With ωB97M-V//PBE0-D3(BJ), we obtain for the gas-phase reaction Zr(MeCp)Br3 → Zr(MeCp)Br2 + Br (remark: not checked against measurements) a ΔH_diss(298 K) of the bond of 379.7 kJ mol⁻¹, a ΔG (298 K, 1 bar) of 336 kJ mol⁻¹, a ΔG (500 K, 1 bar) of 305 kJ mol⁻¹ and a ΔG (700 K, 1 bar) of 275 kJ mol⁻¹. With ωB97M-V//PBE0-D3(BJ), we obtain for the gas-phase reaction WCl5(OiPr) → WCl5 + OiPr (remark: not checked against measurements; unsure, as CCSD(T) disagrees; spin-orbit coupling is treated only roughly) a ΔH_diss(298 K) of the bond of 258.4 kJ mol⁻¹, a ΔG (298 K, 1 bar) of 205 kJ mol⁻¹, a ΔG (500 K, 1 bar) of 168 kJ mol⁻¹ and a ΔG (700 K, 1 bar) of 130 kJ mol⁻¹. Calculations on the gas-phase reaction GeF(OH)3 → Ge(OH)3 + F with PBE0-D3(BJ) yield a ΔH_diss(298 K) of the bond of 517.6 kJ mol⁻¹ and a ΔS(298 K, 1 bar) for the reaction of 135 J/(mol K). Calculations on the gas-phase reaction FeI2 → FeI + I with ωB97M(2)//PBE0-D3(BJ) (remark: a ground state's spin is unsure) yield a ΔH_diss(298 K) of the bond of 319.7 kJ mol⁻¹.